Simulation summary

r2SCAN+rVV10 predicts that a 5-layer stack of WSe2 in AbA BcB AbA BaB CbC stacking (sites lettered from the bottom, anions in capitals) has a lattice constant (fixed at the lone layer's) of 3.303 Å.

optB86b-vdW gives a 0°-aligned InSe bilayer with one layer shifting laterally from AbbA BccB to AbbA CaaC registry (biaxial strain of +2%, stacking sequence read from the bottom up, capital letters denote anions) (remark: not checked against measurements) a lattice constant (fixed at the lone layer's with this strain) of 4.102 Å, a change in the electrostatic potential step (vacuum above minus below) of -4.7 mV, a switchable 2D polarization (half the magnitude of the change in the vertical dipole per area) of 0.021 pC/m, a 2D elastic constant C11 of one layer of 46.5 N/m and a 2D elastic constant C12 of one layer of 11.0 N/m.

rev-vdW-DF2 predicts that a 5-layer stack of WS2 in AbA CaC AbA BaB AbA stacking (registry given bottom first, anions in caps) (remark: not checked against measurements) has a lattice constant (fixed at the lone layer's) of 3.170 Å, an interlayer binding energy (per interface) of 22.71 meV/Å², an electrostatic potential step (vacuum above minus below) of -0.1 mV and an out-of-plane 2D polarization (positive upward) of -0.001 pC/m.

optB86b-vdW predicts that a parallel bilayer of BN sliding from Ab Bc to Ab Ca stacking (sites lettered from the bottom, anions in capitals) (remark: not checked against measurements) has a lattice constant (fixed at the lone layer's) of 2.510 Å, a change in the electrostatic potential step (vacuum above minus below) of -278.9 mV, a switchable 2D polarization (half the magnitude of the change in the vertical dipole per area) of 1.235 pC/m, a 2D elastic constant C11 of one layer of 289.3 N/m and a 2D elastic constant C12 of one layer of 63.8 N/m.

r2SCAN+rVV10 gives a stack of α-In2Se3-type In2S3 (fourfold side down), α-In2Se3-type In2S3 (fourfold side up) and α-In2Se3-type In2S3 (fourfold side down) (bottom to top) in AbBcA BaCcB CaAbC stacking (registry given bottom first, anions in caps) (remark: not checked against measurements) a lattice constant (fixed at the lone layer's) of 3.868 Å, a magnitude of the electrostatic potential step across a lone α-In2Se3-type In2S3 layer on this lattice of 1.64 V, an interlayer binding energy (per interface) of 15.85 meV/Å², an electrostatic potential step (vacuum above minus below) of -1624.2 mV and an out-of-plane 2D polarization (positive upward) of -14.381 pC/m.

optB86b-vdW predicts that a bilayer of MoSSe (S-Mo-Se from the bottom) sliding from AbA BcB to AbA CaC stacking (registry given bottom first, anions in caps) (remark: not checked against measurements) has a lattice constant (fixed at the lone layer's) of 3.225 Å, a change in the electrostatic potential step (vacuum above minus below) of 116.5 mV and a switchable 2D polarization (half the magnitude of the change in the vertical dipole per area) of 0.516 pC/m.

r2SCAN+rVV10 gives an α-In2Se3 bilayer whose upper layer (4-fold side down) shifts laterally from BcCaB to CaAbC over an AcBbA lower layer (4-fold side up) (biaxial strain of +4%, stacking sequence read from the bottom up, capital letters denote anions) (remark: not checked against measurements) a lattice constant (fixed at the lone layer's with this strain) of 4.189 Å, a magnitude of the electrostatic potential step across a lone α-In2Se3 layer on this lattice of 1.277 V, a change in the electrostatic potential step (vacuum above minus below) of -56.7 mV, a switchable 2D polarization (half the magnitude of the change in the vertical dipole per area) of 0.251 pC/m, an interlayer binding energy of 15.18 meV/Å² and a peak interlayer shear stress of 375 MPa.

r2SCAN+rVV10 gives a stack of two identically oriented MoSe2 monolayers gliding from the AbA BcB to the AbA CaC arrangement (biaxial strain of +2%, stacking sequence read from the bottom up, capital letters denote anions) (remark: not checked against measurements) a lattice constant (fixed at the lone layer's with this strain) of 3.368 Å, a change in the electrostatic potential step (vacuum above minus below) of 109.6 mV, a switchable 2D polarization (half the magnitude of the change in the vertical dipole per area) of 0.485 pC/m, an interlayer binding energy of 20.85 meV/Å², a sliding barrier of 16.60 meV per unit cell and a sliding barrier per area of 1.689 meV/Å².